Calculated properties

According to r2SCAN with HSE06 band edges, the Dy_Sr defect in Ba₂SrWO₆ (barium strontium tungsten oxide) [C2/m] (in the growth that favours it most) (remark: further charges may be stable) has a formation energy E_f of the defect with charge +1 for a Fermi level at the top of the valence band of -4.02 eV.
At the r2SCAN meta-GGA level, a (1 1 0) slab of Ca₇In₃O₂ (calcium indium oxide) [Cmmm] (outermost layer CaO, subsurface Ca and In) shows a work function Φ of 2.56 eV.
At the DD-RSH-CAM level, the Hᵢ defect in ordered Hf₀.₈₇₅Zr₀.₁₂₅O₂ [P1] shows an E(-/+) - E_VBM of 4.72 eV and an E_CBM - E(-/+) of 2.23 eV.
At the r2SCAN meta-GGA level, a (1 1 0) slab of intermetallic MgTiIrAl [F4̄3m] (outermost layer MgTiIrAl, subsurface MgTiIrAl) shows an isotropic surface stress f (tensile positive) of 2.4 N/m.